Simulation summary

MoRuP$_{2}$ [P6$_{3}$/mmc, hexagonal] | r2SCAN meta-GGA | volume per atom 14.3 Å3/atom
CsBaBiUO$_{7}$ [Imma, orthorhombic] | HSE06 hybrid DFT | volume per atom 17.2 Å3/atom
PtAl$_{2}$Te$_{4}$ [I4/m, tetragonal] | HSE06+D3 | volume per atom 26.8 Å3/atom
Nd$_{3}$Th [R-3m, rhombohedral] | r2SCAN+rVV10 | volume per atom 33.9 Å3/atom